Within BLYP, the Ni1 Sn3(10-10) surface (space group P63/m, no. 176) (12.2 Å thick) (remark: doubtful: it includes the strain energy of another functional's geometry) is found to have a surface formation energy of 0.0 J m-2.

the Ga1 Mn2 Mo1(110) surface (space group Fm-3m, no. 225) (8.2 Å thick) was studied in BEEF-vdW (remark: doubtful: it includes the strain energy of another functional's geometry), where its surface formation energy equals 1.8 J m-2.

the Cd1 S1(100) surface (space group P42/mnm, no. 136) (10.6 Å thick) was studied in HSE, where its calculated lowest direct bandgap equals 2.490 eV. In the lab, bulk Cd1 S1 (P63mc) shows a band gap of 2.42 eV (bulk).

A vanadium dopant on a silicon site in orthorhombic MgSiN2 (1 of 8 replaced) was studied in GGA-PBEsol, where its substitution energy equals 2.0 eV.

A hafnium dopant on a zirconium site (Hf_Zr) in Mg1 Zr2 (space group C2/m, no. 12) (1 of 24 replaced) was studied in HSE, where its substitution energy equals 0.0 eV.

Within r2SCAN+rVV10, a 2D slab of CoC4N2H4Cl2 (space group Cmmm, no. 65) (3 ML) (remark: doubtful: the cells may be in different spin or electronic states, so their differences needn't come from the stated change) is found to have an ionization energy of 5.3 eV.

the Al1 O4 Sr2(001) surface (space group I4/mmm, no. 139) (18.7 Å thick) was studied in HISS, where its work function φ equals 5.1 eV.

Within r²SCAN, the As1 Te3 Y4(100) surface (space group I4/mmm, no. 139) (12.0 Å thick) is found to have a work function φ of 3.0 eV.

Within r²SCAN, a ruthenium dopant on a tungsten site (Ru_W) in As2 W1 (space group C2/m, no. 12) (1 of 12 replaced) is found to have a substitution energy of -0.2 eV.

Within GGA-PBEsol, the Fr2 Te3(110) surface (space group Cmc21, no. 36) (6.9 Å thick) is found to have an ionization energy of 4.0 eV.

Within r2SCAN+SOC, an arsenic dopant on a scandium site (As_Sc) in rock-salt ScS (1 of 16 replaced) is found to have a density of states within about 0.4 eV of the Fermi energy of 0.630 states/eV per atom.

the Cd1 Mg1 Te3 Zn1(010) surface (space group Cm, no. 8) (4.5 Å thick) was studied in mBEEF (remark: doubtful: it includes the strain energy of another functional's geometry), where its surface formation energy equals 0.2 J m-2.